Q: What does DFT (LDA) give for Cs₃Cl₂Br (P6̄m2, no. 187) (uniaxially strained by +1.6% along [0001]) (remark: doubtful)?
A: The hole mass (harmonic mean over directions) is 3.605 m_e.

Q: What does MACE-MPA-0 (machine-learned potential) give for NbCrN (P4/nmm, no. 129)?
A: The elastic constant C44 is 94.13 GPa, the Poisson's ratio (Hill average) is 0.315, the longitudinal speed of sound in a polycrystal is 7.360 km/s, the transverse speed of sound in a polycrystal is 3.827 km/s and the elastic Debye temperature is 567.8 K.

Task: estimate the r²SCAN+D3(BJ) result for FeI₄ (I4̄2m, no. 121).
Answer: density 4.902 g/cm³, mean distance to the nearest neighbour 2.505 Å, lattice constant a 5.777 Å, lattice constant c 11.44 Å and mean distance from the I site to its first shell of neighbours 2.505 Å

Q: What does DFT-r2SCAN give for Hf₅Bi₄ (I4/m, no. 87) (under biaxial strain of +1.6% in the (001) plane)?
A: The strain normal to the (001) plane is -1.183 %.

Q: What does DFT-PBEsol give for Sn8GePb7 (P-4)?
A: The density of states within about 0.4 eV of the Fermi level is 0.206 states/eV per atom.

Task: estimate the DFT-r2SCAN result for Ca₂GeAs₂ (Cmc2₁, no. 36).
Answer: mean electron effective mass 0.30 electron masses

Q: What does rMS-RPBEl give for V3SnO8 (P2)?
A: The net magnetic moment is 0.25 μB per atom.

Task: estimate the DFT-r2SCAN result for Ruddlesden-Popper Ba2SnO4 (I4/mmm) (-1% uniaxial strain along [110]) (remark: doubtful).
Answer: hole mass (harmonic mean over directions) 1.823 m_e

Q: What does DFT-HSE06 give for B19 WIr (Pmma, no. 51) (uniaxially strained by +2.4% along [001]) (remark: doubtful)?
A: The mean Fermi velocity is 6.214 10⁵ m/s.

Q: What does r²SCAN+D3(BJ) give for oxygen (C2/m, no. 12) (at a pressure of 4.5 GPa)?
A: The lattice constant a is 7.820 Å, the lattice constant b is 5.642 Å, the lattice constant c is 3.885 Å, the density is 2.731 g/cm³, the mean distance to the nearest neighbour is 1.219 Å and the shortest distance from O to its first shell of neighbours is 1.219 Å.
In experiments on O (solid) at ambient pressure, the density is 1.568 g/cm³ (0 K).

Q: What does PBEsol+SOC give for FeAl₂B₂ (P4/mbm, no. 127)?
A: The net magnetic moment is 0.03 μB per atom.

Q: What does DFT-PBEsol give for Lu₄AsTe₃ (Cmmm, no. 65) (at a pressure of 0.5 GPa)?
A: The volume is 25.3 Å³ per atom.